Q: What does r2SCAN meta-GGA give for a Pt_Ti center (12-fold site) in Ti₅Te₄ (I4/m) (1 in 15)?
A: The ΔE_sub is -0.08 eV.

Q: What does N12 give for a Sb_Ge center in Ba₂GeAs₂ (P2₁/c) (1 in 8) (remark: doubtful: it includes the strain energy of another functional's geometry)?
A: The ΔE_sub is 0.52 eV.

Task: estimate the HSE06 hybrid DFT result for a Si_Ga center (site 1 of 4) in Ga₄P₃As (Pm) (1 in 16) (remark: doubtful: it includes the strain energy of another functional's geometry).
Answer: ΔE_sub 1.37 eV

Q: What does r2SCAN+rVV10 give for a Cd_Sc center (site 2 of 2) in BiSc₂SbTe₆ (P1) (1 in 6) (remark: doubtful: it includes the strain energy of another functional's geometry)?
A: The ΔE_sub is 3.27 eV.